Calculations on gaseous Nb(NtBu)(NEt2)3 with PBE0-D3(BJ) yield a smallest Nb-N interatomic distance, central atom to ligand of 1.756 Å, a longest Nb-N bond length, centre to ligand of 2.010 Å, a partial charge on the central Nb from IAO population analysis of 1.34 e and a q_Bader(Nb), central atom of 2.40 e. With PBE0-D3(BJ), we obtain for gaseous Nb(NMe2)5 a smallest Nb-N interatomic distance, central atom to ligand of 1.984 Å, a longest Nb-N bond length, centre to ligand of 2.040 Å, a partial charge on the central Nb from IAO population analysis of 1.49 e and a q_Bader(Nb), central atom of 2.52 e. Calculations on gaseous Nb(NEt2)5 with PBE0-D3(BJ) yield a smallest Nb-N interatomic distance, central atom to ligand of 1.989 Å, a longest Nb-N bond length, centre to ligand of 2.060 Å, a partial charge on the central Nb from IAO population analysis of 1.48 e and a q_Bader(Nb), central atom of 2.52 e.